Computed values

Crystal, System, Functional, Remark, C44 [GPa], C55 [GPa], C66 [GPa]
polar orthorhombic (Pca21) Hf₀.₅Zr₀.₅O₂ with Ba on 6.25% of the cation sites and Ta on 12.5% of the cation sites, "cell and ions relaxed to zero stress, single Hf₁₃Zr₁₃Ta₄Ba₂O₆₄ SQS cell, single-domain state, 1 along the long axis, 3 along P measured from the fluorite phase", HSE06 hybrid DFT, not checked against measurements, 85, 63, 101
polar orthorhombic HfO₂ with Ce substituting for 6.25% of the cations, "one Hf₃₀Ce₂O₆₄ quasi-random supercell as a single-domain (111) film, equibiaxial strain of 0%, Voigt axes set with 1 on the long axis and 3 on the polarization vector counted from the fluorite structure", DFT-LDA, not checked against measurements, 93, 95, 135
"polar orthorhombic (Pca21) Hf0.5Zr0.5O2 with Al on 3.12% of the cation sites, Ga on 3.12% of the cation sites and compensating vacancies on 1.56% of the O sites", "stress-free, one quasi-random Hf15Zr15AlGaO63 cell, single domain, axis 1 the long one and 3 along the polarization as counted from fluorite", HSE06 hybrid DFT, not checked against measurements, 74, 58, 96
"polar orthorhombic (Pca21) HfO2 with Al on 12.5% of the cation sites, Ce on 6.25% of the cation sites and compensating vacancies on 3.12% of the O sites", "stress-free, one quasi-random Hf26Al4Ce2O62 cell, single domain, axis 1 the long one and 3 along the polarization as counted from fluorite", r²SCAN+rVV10, not checked against measurements, 79, 44, 90
polar o-Hf₀.₅Zr₀.₅O₂ with 3.12% of the cations replaced by Ca and 1.56% of the O sites left vacant as compensation, "one Zr₁₆Hf₁₅CaO₆₃ quasi-random supercell as a single-domain (111) film, equibiaxial strain of -1%, Voigt axes set with 1 on the long axis and 3 on the polarization vector counted from the fluorite structure", r2SCAN meta-GGA, not checked against measurements, 88, 84, 120
polar o-HfO₂ with 6.25% of the cations replaced by Pr and 1.56% of the O sites left vacant as compensation, "cell and ions relaxed to zero stress, single Hf₃₀Pr₂O₆₃ SQS cell, single-domain state, 1 along the long axis, 3 along P measured from the fluorite phase", HSE06 hybrid DFT, not checked against measurements, 92, 76, 115
polar orthorhombic Hf₀.₅Zr₀.₅O₂ with Ti substituting for 6.25% of the cations, "one Hf₁₅Zr₁₅Ti₂O₆₄ quasi-random supercell as a single-domain (001) film, equibiaxial strain of -1%, Voigt axes set with 1 on the long axis and 3 on the polarization vector counted from the fluorite structure", DFT-LDA, not checked against measurements, 91, 100, 145
"oxygen-deficient, yttrium-doped HfO₂ in the polar Pca21 structure (compensating vacancies on 3.12% of O sites, dopants on 12.5% of cation sites and filling adjacent cation layers one by one along the c axis)", "mechanically free, Hf₂₈Y₄O₆₂ cell, monodomain, long axis as 1, polarization as 3, sign of P taken from the fluorite reference", HSE06 hybrid DFT, not checked against measurements; a more distorted form of the stress-free polar phase is lower, 86, 77, 108